Task: estimate the r2SCAN+rVV10 result for VTiSe4 (P2/m).
Answer: shear modulus μ 23.7 GPa, Young's modulus (Y) 58.8 GPa, ν 0.24, crystal density 5.42 g/cm3, bulk modulus 31.3 GPa and A^U 2.2

Task: estimate the r2SCAN meta-GGA result for Sc3AlC3 (Pmma).
Answer: shear modulus μ 65.7 GPa, Young's modulus (Y) 162 GPa, ν 0.24, crystal density 3.20 g/cm3, bulk modulus 101 GPa and A^U 0.13